First-principles data

DFT (r2SCAN) run on cubic IrAuIn2 intermetallic (space group Fm-3m, no. 225) finished: enthalpy of formation = -0.03 eV/atom
PET-OMat-S (machine-learned potential) run on tetragonal ordered Sn0.25Ge0.75 (space group P-4m2, no. 115) finished: enthalpy of formation = 0.04 eV/atom